First-principles data

HSE06 predicts that an adatom of Fe on free-standing monolayer 2H-MoTe2 (remark: the same atoms are lower as another defect; not checked against measurements) has a binding energy of the free neutral atom to the sheet (positive if bound) of 0.70 eV.
r²SCAN+rVV10 gives an adatom of Al on the Se face on free-standing monolayer MoSSe (Janus 2H) (remark: depends on the cell's size; not checked against measurements) a binding energy of the free neutral atom to the sheet (positive if bound) of 1.25 eV.